Within r²SCAN, InAs in F-43m (in uniaxial strain normal to (100), lateral lattice held) is found to have a d(In–As) of the most stretched bond at tensile strain ε = 33% of 2.965 angstrom, a d(In–As) of the most stretched bond at tensile strain ε = 36% of 2.997 angstrom, a d(In–As) of the most stretched bond at tensile strain ε = 39% of 3.029 angstrom, a d(In–As) of the most stretched bond at tensile strain ε = 42% of 3.061 angstrom and a d(In–As) of the most stretched bond at tensile strain ε = 45% of 3.094 angstrom.